Simulation summary

r2SCAN + spin-orbit coupling gives Li6GeO4Br2 in F-43m a r2SCAN gap with the coupling of 4.88 eV.
r2SCAN + spin-orbit coupling predicts that N$_{4}$H$_{14}$S$_{2}$O$_{8}$ in P$\bar{1}$, No. 2 has a r2SCAN gap with the coupling of 6.15 eV.
r2SCAN + spin-orbit coupling predicts that ZnMg$_{4}$O$_{5}$ in C2/m, No. 12 has a r2SCAN gap with the coupling of 4.35 eV.
r2SCAN + spin-orbit coupling gives Al$_{2}$Na$_{2}$As$_{3}$ in P2$_{1}$/c, No. 14 a r2SCAN gap with the coupling of 1.48 eV.
r2SCAN + spin-orbit coupling predicts that Li$_{6}$HO$_{5}$P in F$\bar{4}$3m, No. 216 has a r2SCAN gap with the coupling of 5.16 eV.
r2SCAN + spin-orbit coupling gives AcHBr$_{2}$ in P6$_{3}$/mmc, No. 194 a r2SCAN gap with the coupling of 4.77 eV.
r2SCAN + spin-orbit coupling predicts that GeSb$_{4}$Te$_{6}$S in P$\bar{3}$m1, No. 164 has a r2SCAN gap with the coupling of 0.00 eV.
r2SCAN + spin-orbit coupling predicts that C30H37NO6 in P1 has a r2SCAN gap with the coupling of 2.91 eV.